Computed values

Within HSE06, a vanadium-for-In substitution in InSb is found to have a distance from the V atom to its nearest neighbour, Sb (charge 0) of 2.72 Å and a displacement of the V atom from the lattice site (charge 0) of 0.11 Å.